crystal; symmetry; system; theory; remark; surface energy γ [J m⁻²]
Mg3La3PdAu2; P-62m, #189; (10-10) surface plane, slab thickness = 6.7 Å; r2SCAN+SOC; doubtful: it includes the strain energy of another functional's geometry; 1.1
Ag8Al; I4/mmm, #139; (001) surface plane, slab thickness = 8.1 Å; HISS; doubtful: it includes the strain energy of another functional's geometry; 1.0